DFT-HSE06 run on orthorhombic ordered KCuSe₀.₂₅S₀.₇₅ (Imm2) finished: calculated Eg^dir = 1.455 eV
DFT-PBEsol run on monoclinic ordered KLiCdSe₁.₅S₀.₅ (C2) finished: calculated Eg^dir = 1.492 eV
DFT-PBEsol run on tetragonal ordered AlP₀.₅As₀.₅ (P4̄m2) finished: calculated Eg^dir = 1.335 eV
GW (G0W0@r2SCAN) run on cubic BiLiCs₂Br₆ (Fm3̄m) finished: calculated Eg^dir = 5.152 eV